| Compound | System | Functional | Remark | Result |
|---|---|---|---|---|
| clean W(110) | tetrakis(dimethylamido)hafnium adsorbed on a full inhibitor layer of 1-hexyne (bound by BuCCH → C6H9* + ½ H2; 5.4 per nm²), less one molecule per cell,, 1.48 nm² surface unit cell, gas-phase pressure of 10 Pa | transition-state theory on r2SCAN+rVV10 | not checked against measurements; with estimated vibrations | log10 θ$_{mol}$,eq (fractional, non-reactive) at 250 °C -10.4 |
| β-Si$_3$N$_4$(0001) with surface group densities of 6.0 nm⁻² (OH) and 6.0 nm⁻² (NH) | tetrakis(dimethylamido)hafnium adsorbed on a full inhibitor layer of bis(dimethylamino)dimethylsilane (bound by SiMe2(NMe2)2 + H* → SiC4H12N* + C2H7N; 2.0 per nm²), 1.50 nm² surface unit cell, gas-phase pressure of 10 Pa | transition-state theory on r2SCAN+rVV10 | not checked against measurements; the slab has a lower form; with estimated vibrations | log10 θ$_{mol}$,eq (fractional, non-reactive) at 250 °C -10.6 |
| clean Mo(110) | MoO2Cl2 adsorbed on a full inhibitor layer of acetic acid (bound by AcOH → C2H3O* + O* + ½ H2; 3.9 per nm²), less one molecule per cell,, 1.54 nm² surface unit cell, gas-phase pressure of 10 Pa | transition-state theory on r2SCAN+rVV10 | not checked against measurements; with estimated vibrations | log10 θ$_{mol}$,eq (fractional, non-reactive) at 400 °C 0.0 |
| a-HfO$_2$ with a surface OH coverage of 6.7 per nm² | butylphosphonic acid adsorbed, 1.19 nm² surface unit cell, gas-phase pressure of 10 Pa | transition-state theory on HSE06-D3(BJ)//r2SCAN+rVV10 | not checked against measurements; one patch of a glass that a learned potential made | log10 θ$_{mol}$,eq (fractional, non-reactive) at 250 °C 0.0 |
| a-SiO$_2$ with a surface OH coverage of 4.1 per nm² | tetrakis(ethylmethylamido)hafnium adsorbed on a full inhibitor layer of bis(dimethylamino)dimethylsilane (bound by SiMe2(NMe2)2 + H* → SiC4H12N* + C2H7N; 2.1 per nm²), 1.45 nm² surface unit cell, gas-phase pressure of 10 Pa | transition-state theory on r2SCAN+rVV10 | not checked against measurements; one patch of a glass that a learned potential made; the slab has a lower form; with estimated vibrations | log10 θ$_{mol}$,eq (fractional, non-reactive) at 250 °C -9.9 |
| bare Ru(0001) | HfCl4 adsorbed on a full inhibitor layer of pivalic acid (bound by tBuCOOH → C5H9O2* + ½ H2; 3.8 per nm²), 1.57 nm² cell, gas at 10 Pa | transition-state theory on rev-vdW-DF2//r2SCAN+rVV10 | not checked against measurements; with estimated vibrations | log10 θ$_{mol}$,eq (fractional, non-reactive) at 250 °C -9.3 |
| TiN(100) (clean surface) | MoO2Cl2 adsorbed on a full inhibitor layer of pyridine (bound by pyridine → C5H4N* + ½ H2; 4.5 per nm²), 1.78 nm² surface unit cell, gas-phase pressure of 10 Pa | transition-state theory on optB88-vdW//r2SCAN+rVV10 | not checked against measurements; the adsorbed precursor is ionized, so this holds only at about one per cell; with estimated vibrations | log10 θ$_{mol}$,eq (fractional, non-reactive) at 400 °C -4.8 |
| a-Al$_2$O$_3$ with a surface OH coverage of 7.2 per nm² | bis(ethylbenzene)molybdenum adsorbed on a full inhibitor layer of aniline (bound by aniline + OH* → C6H6N* + H2O; 4.5 per nm²), 1.11 nm² surface unit cell, gas-phase pressure of 10 Pa | transition-state theory on optB88-vdW//r2SCAN+rVV10 | not checked against measurements; crowded by its periodic images; one patch of a glass that a learned potential made; the slab has a lower form; with estimated vibrations | log10 θ$_{mol}$,eq (fractional, non-reactive) at 250 °C -5.9 |
| clean Cu(111) | (diisopropylamino)silane adsorbed, 0.88 nm² surface unit cell, gas-phase pressure of 10 Pa | transition-state theory on r2SCAN+rVV10 | - | log10 θ$_{mol}$,eq (fractional, non-reactive) at 250 °C -2.5 |